HSE run on zircon-type O4SiZr, V_O–V_O, charge +1, spin 1/2, about C2v symmetry, nucleus: Zr with 7 O at 2.05 to 2.25 Å, 3.7 Å from the atom with the most spin, mean of 2 alike finished: site spin magnetisation (Voronoi-cell integration) = 0.105 electrons, atomic s spin population ρ_s (PAW sphere) = 0.007 electrons, atomic p spin population ρ_p (PAW sphere) = 0.003 electrons, d-orbital spin population in the atom's PAW sphere = 0.041 electrons
CCSD(T)//PBE0-D3(BJ) run on gas-phase reaction CH3CH2NH2 → C2H5 + NH2 (remark: not checked against measurements) finished: 298 K enthalpy of reaction = 351.8 kJ/mol
r²SCAN molecular dynamics run on silicon (100)-(2×1) with coadsorbed OH and H (one of each per dimer, non-alternating along the row) after replacement of OH with chlorine to a coverage of 0.8 × 10¹⁴ atoms/cm², recoil ejection of SiCl from the surface, SiCl with 3 Si-Si bonds to the surface given 10.16 eV of translational energy straight out along the normal, its Si starting 2.10 Å under the highest atom, single run in a 1.18 nm² cell at 0 K finished: attractive force drawing SiCl back to the surface after 112.3 fs = 0.80 eV/Å, attractive force drawing SiCl back to the surface after 146.8 fs = 0.30 eV/Å
r²SCAN+rVV10 run on vacuum-separated ZrO2 (111) slab containing 6 cation planes and constructed from the non-centrosymmetric orthorhombic structure (space group Pca2_1), c polar, 92 Å² 1×2 cell, 2 × (OH⁻ on the P+ surface, H⁺ on the P− surface), 2 La replacing Zr in the outermost cation layer at P+, 1 oxygen vacancy per cell (remark: not checked against measurements) finished: ΔE_sol(La) (hex. La2O3 in, monoclinic ZrO2 out) = -1.423 eV per La
GGA-PBEsol run on migration of O vacancies along the (011) twin boundary in the monoclinic phase of HfO2, charge state q = +2 (remark: the same calculation in r2SCAN missed its lab check; no finite-size charge correction; the two grains differ in potential) finished: diffusion barrier along [100] = 1.73 eV, migration barrier in the plane, perpendicular to [100] = 1.73 eV, lowest-direction migration energy relative to bulk = 0.96 eV
ωB97M-V//ωB97X-D3(BJ) run on gaseous CoF(CO)2 finished: ground-state spin multiplicity (2S+1) = 3
r²SCAN ΔSCF on r²SCAN+rVV10 geometries run on pristine W(110), F atom (bonded to W; F-W 1.87 Å) of intact adsorbed WF6, adsorbate coverage of 0.88 per nm² (remark: its lab check passed, but had no case like this; at best metastable, as a reacted form is lower; a charge-transfer final state, so the main line may lie higher) finished: binding energy of the F 1s photoemission line (zero at the Fermi level, calibrated using one measured line) = 683.81 eV
r²SCAN on HSE06 geometries run on monoclinic ZrO2 [P21/c], C on O's site next to Sr on Zr's site, charge +1, spin 1/2, on the O site with 3 Zr at a mean 2.09 Å, about C1 symmetry, nucleus: O with 1 C at 1.44 Å and 4 Zr at 2.24 to 2.71 Å, 1.44 Å from the atom with the most spin (remark: this charge is never the stable one) finished: ¹⁷O nuclear quadrupole coupling e²Qq/h = -6.48 MHz, site spin magnetisation (Voronoi-cell integration) = 0.060 electrons
r²SCAN+rVV10 run on alpha-cristobalite SiO2 (101) surface carrying 4.9 × 10¹⁴ single silanols/cm², band of the twist of CH2 bonded to two C (the higher in wavenumber of 2 such; one mode per cell) at the reacting site after the step O-H* + SiMe3(NC4H8) → O-SiMe2(NC4H8)* + CH4, supercell cross-section 1.6 nm² (remark: the product may have lower forms) finished: contrib. of named motion to band = 54 %
r²SCAN run on InP [#216], substitutional Cu on the In site at the P-core undissociated 60° dislocation, Burgers vector 1/2⟨110⟩, line along ⟨110⟩, glide plane (111), core structure: glide set, with a 5/7 ring and a single period, one defect per 16.7 Å of line (remark: not checked against measurements) finished: Fermi level above the bulk VBM at which the defect in the bulk changes between charge states 0 and -1 = 0.20 eV, Fermi level above the bulk VBM at which the defect in the bulk changes between charge states -1 and -2 = 0.51 eV
r²SCAN+rVV10 run on hydroxylated α-Al2O3(0001) with 15.3 bridging OH per nm², reaction O-H* + Al2Me6 → O-Al2Me5* + CH4 (first ligand exchange), slab area 1.37 nm² per cell finished: final length of the Al-O bond formed in the reaction = 1.87 Å
r²SCAN run on c-BP, point defect H_P, q = +2, H displaced from the lattice site after relaxation finished: distance r(H–B) to the nearest B (counting atoms neighbouring H or its initial position) = 1.25 Å, k_stretch(H–B) for the B closest to H among those adjacent to it or to its initial site = 14.0 eV/Å², hydrogen–boron separation (2nd–4th closest B atoms neighbouring H or its initial position) = 2.64 Å, k_stretch(H–B) for the 2nd–4th closest B to H among those adjacent to it or to its initial site = -0.4 eV/Å²
HSE06 on r²SCAN geometries run on amorphous In-Ga-Zn oxide (In:Ga:Zn = 1:3:6), O atom (bonded to 1 In and 3 Zn; 3.98 Å from the defect) at an O vacancy holding two H (charge +2; as one H on metal and a hydroxyl; the missing O was bonded to 2 Ga and 1 Zn; nearest metals Ga at 1.8 Å, Ga at 1.9 Å, Zn at 2.6 Å, Zn at 3.2 Å and Ga at 3.4 Å) (remark: such values missed their lab check; a learned potential made the glass) finished: electric quadrupole coupling constant C_Q of the O-17 nucleus = 2.31 MHz
HSE run on CuAu-I ordered In0.5Ga0.5As [#115], Sn_In–V_In, ordered alloy, ground-state structure in each charge state (remark: the spin is unsure; it may have changed its form; not checked against measurements) finished: CTL (0/-1) referenced to the valence band edge, +2% in-plane biaxial strain on (001) = 0.237 eV
PBEsol on HSE06 geometries run on anatase O2Ti, point defect Mn_Ti, charge +1, spin 2, about Cs symmetry, nucleus: Ti with 6 O at 1.91 to 1.99 Å, 3.0 Å from the atom with the most spin (remark: hardly checked against measurements for such a metal; a lower, rearranged state exists; a state with opposed spins is lower; the ground state is unsure; not a gapped ground state in this method) finished: isotropic hyperfine parameter a for ⁴⁷Ti = -1.30 MHz, A_dip(⁴⁷Ti) (A∥ = A_iso + 2A_dip) = -0.20 MHz
RPBE//r²SCAN+rVV10 run on dimerized Si0.5Ge0.5(100)-(2×1) with all dimer atoms singly capped by fluorine, etch step (*Si)SiF3 + *Ge-F → *Si-*Ge + SiF4(g), where the two that stay were already bonded before the step (SiF4 leaving, with a neighbour's F; once the site has reacted with 2 F2), before its 2.33 Å bond breaks, the reacting Si has bonded neighbors F at 1.56, 1.58, 1.60 Å and Si at 2.33 Å, simulation cell area 1.22 nm² (remark: r2SCAN+rVV10 missed its lab check on barriers; may include the relief of strain in an etched pit; one random arrangement of the alloy) finished: reverse barrier from the adsorbed products = 1.21 eV
RPBE//rev-vdW-DF2 run on NH2NH on Ru(0001) precovered with C8H12 (1,5-cyclooctadiene) at 1.3 per nm², 1.59 nm² cell, cod: 1,5-cyclooctadiene (remark: the same calculation in rev-vdW-DF2 missed its lab check on clean surfaces; the clean surface's cell may differ in width) finished: ΔΔE_ads vs. clean surface (positive = weaker binding) = 0.37 eV
r²SCAN run on 4H-CSi, P_C–V_C, 4H polytype, charge -1, C1 symmetry, atom: the defect's P, with 4 Si as neighbours (remark: the structure may be metastable in r2SCAN) finished: maximum eigenvalue of the atom's 3×3 on-site Hessian block (all other atoms frozen) = 25.2 eV/Å², second-largest eigenvalue of the single-atom Hessian (all other atoms frozen) = 23.2 eV/Å², on-site IFC (softest axis, other atoms fixed) = 18.0 eV/Å²
r²SCAN run on AsGa [#216], C_Ga at the Ga core of the vacancy-type Frank partial dislocation, (111) stacking fault bounded by a 1/3⟨111⟩ partial running along ⟨110⟩, minimum-energy core found, linear defect density 1 per 16.0 Å (remark: not checked against measurements) finished: Fermi level above the bulk VBM at which the defect in the bulk changes between charge states +1 and 0 = 0.85 eV
LAK on r²SCAN geometries run on In-Zn-O in the amorphous phase (In:Zn at. ratio 1:3), Zn atom (bonded to 4 O; 3.07 Å from the defect) at an O vacancy holding one H (charge -1; as H on metal; the missing O was bonded to 1 In and 3 Zn; nearest metals Zn at 1.9 Å, Zn at 2.0 Å, Zn at 2.1 Å, In at 2.2 Å and Zn at 3.1 Å) (remark: such values missed their lab check; a learned potential made the glass; it may ionize in a larger cell; metals trap two of the electrons, and in HSE06 such forms are almost never as stable as charge +1) finished: ⁶⁷Zn quadrupole coupling constant (C_Q) = 11.0 MHz
TASK run on a Ga vacancy near the interface of pseudomorphic Al0.5Ga0.5N on GaN(0001), 4.1 Å into the Al0.5Ga0.5N from interface 1, the Ga face, (0001), of GaN against Al0.5Ga0.5N, at a site bonded to 4 N (remark: one site in one model; shallow levels aren't counted) finished: stable charge state at the VBM of GaN = 0.00 e, charge state with the lowest formation energy for E_F at the CBM of GaN = -3 e
ωB97X-D3(BJ) run on prereaction complex for the ligand exchange RuOF4(g) + SiH2Cl2(g) → RuOClF3(g) + SiH2ClF(g), S = 0 finished: Ru-F bond length (bond that breaks during the reaction) = 1.84 Å, bond order (Mayer) of the Ru–F bond broken on going from reactants to products = 0.79, Si-Cl bond length (bond that breaks during the reaction) = 2.05 Å, bond order (Mayer) of the Si–Cl bond broken on going from reactants to products = 1.10, Ru-Cl bond distance (bond that forms during the reaction) = 3.70 Å, Ru-Cl Mayer bond order (bond formed by the reaction) = 0.04
DD-PBE0 on HSE06 geometries run on wurtzite GaN [P63mc], Fe on Ga's site next to O on N's site, charge +1, spin 5/2, about Cs symmetry, nucleus: O with 3 Ga at 2.02 to 2.04 Å and 1 Fe at 2.03 Å, part of the defect, 2.03 Å from the atom with the most spin finished: a_iso(¹⁷O) = -10.1 MHz, electron–nuclear dipolar coupling constant T for ¹⁷O (A∥ = A_iso + 2T) = -2.11 MHz, ¹⁷O nuclear quadrupole coupling e²Qq/h = 1.18 MHz, site spin magnetisation (Voronoi-cell integration) = 0.110 electrons
harmonic transition-state theory on r²SCAN+rVV10//rev-vdW-DF2 run on surface reaction AlI3(ads) → AlI2(ads) + I(ads) on Al/Ir-terminated IrAl(110) initially covered with 9.8 F adatoms per nm², cell cross-section 1.02 nm^2 (remark: the same calculation in rev-vdW-DF2 missed its lab check on clean surfaces' barriers; the surface itself rearranges; the layer rearranges into a higher form than its reference, and a lower one may exist; an adsorbate has partly split; it may split as it lands; a ligand has nearly left the adsorbed molecule; the layer has a lower arrangement that the search missed; the barrier may be too high, as the path starts above the reactants' lowest state; the saddle has no imaginary mode on a rigid slab; the search may have missed a lower arrangement of the layer; may include a further rebuilding of the surface; may be too fast, as any rise to the separated fragments isn't counted) finished: log10 of the rate constant of the forward reaction in s⁻¹ at 200 °C = 8.2, log10 of the rate constant of the forward reaction in s⁻¹ at 300 °C = 8.8, log10 of the rate constant of the forward reaction in s⁻¹ at 400 °C = 9.3
r²SCAN run on OZn [#186], Cu interstitial at an a-type TED, Burgers vector 1/3⟨11-20⟩, line along [0001], glide plane (1-100), core structure: 8 ring, one defect per 10.4 Å of line finished: nearest-neighbour distance of Cu in the bulk, charge state +1 = 1.80 Å, q_Löwdin(Cu), bulk, defect charge +1 = 0.62 e
RPBE//rev-vdW-DF2 run on CpHf(N(CH3)2)3 on Hf/N-terminated HfN(100) (remark: the same calculation in rev-vdW-DF2 missed its lab check; some starts fell apart, so it may be short-lived) finished: ΔE_f (reference: Hf(N(CH3)2)3Cp gas) = 0.85 eV, E_form using solid Hf and CH4, NH3 and H2 gases as references = 12.25 eV
ωB97M-V//ωB97X-D3(BJ) run on the gas-phase protolysis TiCpCl3 + HCOOH → Ti(HCOO)Cl3 + CpH finished: transmission coefficient κ (Eckart tunneling, highest TS, 100 °C) = 5.5, transmission coefficient κ (Eckart tunneling, highest TS, 200 °C) = 2.6, transmission coefficient κ (Eckart tunneling, highest TS, 300 °C) = 1.9, transmission coefficient κ (Eckart tunneling, highest TS, 400 °C) = 1.6
RPBE + harmonic transition-state theory on rescaled r²SCAN geometries and vibrations run on Al [Fm-3m], P migration by the interstitial mechanism, under 1 bar of P2, as if the solution stayed dilute and no compound formed (remark: not checked against measurements; the barrier differs much at the rougher settings that chose the path) finished: log10 permeability in atoms/(m·s) at 100 °C = -5.9, log10 permeability in atoms/(m·s) at 400 °C = 4.4, log10 permeability in atoms/(m·s) at 800 °C = 9.3
r²SCAN ΔSCF run on Ga-Zn-O in the amorphous phase (Ga:Zn at. ratio 2:1), O atom (of a hydroxyl; neighbours Ga at 1.92 Å (which has 4 O), Zn at 2.05 Å (3 O), Zn at 2.28 Å (5 O); H at 1.008 Å; 1.01 Å from the defect) at interstitial H (charge -1; as a hydroxyl; nearest metals Ga at 2.3 Å, Zn at 2.4 Å, Ga at 2.5 Å, Ga at 2.5 Å and Zn at 2.7 Å) (remark: a learned potential made the glass; metals trap two of the electrons; includes a lasting rearrangement of the glass; without the cell's charged background, about 0.2 eV higher per unit of positive charge) finished: O 1s core-level binding energy shift relative to the O average in the defect-free film = 0.85 eV
r²SCAN-D4/SMD//B3LYP-D4 with no outer waters run on formation of [WO(H2PO4)(OH)2(H2O)2] and H2O from [WO(OH)3(H2O)2] and H3PO4 in aqueous solution, ligand, in any protonation state: phosphate (remark: not checked against measurements, and ωB97M-V/SMD's mean absolute error on binding constants is 9.3 log units) finished: base-10 logarithm of the equilibrium constant at 25 °C = 6.9
r²SCAN-D4/SMD//B3LYP-D4 run on wet step in which aqueous OH⁻ breaks the Sn-O bond of Sn(CH3)2(OH)-OSn(OH)2CH3 (tin-oxo resist cluster model), 1 M etchant, +3 explicit H2O, hydrolytic cleavage (remark: this method missed its lab check; rough, as its top isn't a saddle; the metal has fewer neighbors than in many solids, so may react far more easily than its film; the metal may hold too few waters; ωB97M-V's barriers on metals are below measured ones; forms with a further bridge, which can be much lower, were left out) finished: effective activation Gibbs energy at 25 °C (maximum rise above the lowest preceding minimum, reactants included) = 15.3 kJ/mol, log10 of the reaction rate per bond in 1/s from the Eyring equation at 25 °C with 1 M etchant = 10.1
LAK on r²SCAN+rVV10 geometries run on 2H-MoS2 (space group P63/mmc) with Te replacing 2.08% of the S atoms (7.7×10²⁰ cm⁻³), bulk layered structure, periodically repeated neutral impurities, r2SCAN+rVV10 lattice of the pure host, spin-orbit coupling not included (remark: not checked against measurements) finished: dopant-induced VB edge shift (host-core reference) = 0.009 eV, spectral weight retained by the valence band edge = 99 %, percentage contribution of tellurium to the valence band maximum (VBM) = 0.7 %, dopant-induced CB edge shift (host-core reference) = -0.023 eV, unfolded weight at the conduction band edge E_c = 97 %, Te character of the CBM = 2.0 %